DFT results

BaAl2Si2O8 in #147
functional: r2SCAN
theoretical density: 3.28 g/cm3
signed distance to the hull of all other phases (positive above): -47 meV per atom
cohesion energy: 6.45 eV atom⁻¹
lab value: BaAl2Si2O8 (celsian, C2/c): density 3.37 g/cm³ (from specific gravity)

Ba(N3)2 in #12
functional: r2SCAN
remark: without LO-TO splitting
ω_max(Γ): 2164 cm^-1

Ti5Rh9 in P-1
functional: r2SCAN
magnetization M: 0.00 μB/atom

Li3VS4 in #121
functional: r2SCAN
theoretical density: 2.02 g/cm3
signed distance to the hull of all other phases (positive above): 17 meV per atom
cohesion energy: 3.90 eV atom⁻¹

Cu4Cd3WS8 in I-4m2
functional: the Wannier-Mott model (on r2SCAN's masses and permittivity)
exciton radius in the hydrogenic Wannier-Mott model: 5.6 Å
Wannier–Mott exciton Rydberg energy Ry*: 0.202 eV

ScCl2F in #71
functional: r2SCAN
static k value: 7.5

BaLaFeO4 in #107
functional: r2SCAN, averaged at 300 K
mean hole effective mass mh*: 0.78 m₀

Na2Ca3AgSb3 in Amm2
functional: a calculation of effective masses (r2SCAN on HSE06's structure, without spin-orbit coupling)
minimum eigenvalue of the hole effective-mass tensor: 0.15 m₀
highest hole effective mass in any crystal direction: 1.49 m₀
energy separation to the next band at the valence band maximum: 0.21 eV
closest approach in energy of the next band to the lowest conduction band in the vicinity of the CBM: 0.29 eV
smallest separation ΔE_min to the next band for near-edge hole states: 0.15 eV
average effective mass of the heavier carrier (r2SCAN): 0.37 m₀